Computed values

- ScHBrI (R3m, #160): HSE06+D3(BJ) volume 20 Å³/atom
- Sb4Se4TeS (P2/m, #10), -1% (001) biaxial strain: HSE06+D3(BJ) volume 25 Å³/atom